Calculated properties

Crystal & Space group & System & Method & Remark & Result \\
\hline
monoclinic TiSn9O20 & C2/m & point defect Al_Ti & r2SCAN with HSE06 band edges & further charges may be stable & full width at half maximum of the emission band at 300 K for electron capture at charge 0 0.65 eV \\
tetragonal GeSi3 & P-4m2 & point defect V_Ge & r2SCAN with HSE06 band edges & - & luminescence band width at 300 K for capture of a hole by the defect with charge -1 0.24 eV \\
CaSnO3 & Pnma & Ca on Sn's site & r2SCAN with HSE06 band edges & further charges may be stable & full width at half maximum of the emission band at 300 K for electron capture at charge -1 0.67 eV \\
sillimanite (Al2SiO5) & Pnma & point defect P_Si & r2SCAN with HSE06 band edges & - & luminescence band width at 300 K for capture of a hole by the defect with charge 0 1.19 eV \\
beta-Si3N4 & P63/m & H on N's site, site 2c at 1/3 2/3 0.25 & r2SCAN with HSE06 band edges & - & full width at half maximum of the emission band at 300 K for electron capture at charge +2 0.72 eV \\
cation-ordered rock-salt trilithium niobate & - & point defect Li_i & r2SCAN with HSE06 band edges & further charges may be stable & luminescence band width at 300 K for capture of a hole by the defect with charge 0 0.70 eV \\
α-quartz silicon(IV) oxide & - & point defect H_i & r2SCAN with HSE06 band edges & - & luminescence band width at 300 K for capture of a hole by the defect with charge -1 1.08 eV \\
Ba2Mg3F10 & C2/m & Ba vacancy, site 4i at 0.11 0 0.72 & r2SCAN with HSE06 band edges & further charges may be stable & full width at half maximum of the emission band at 300 K for electron capture at charge -1 0.81 eV \\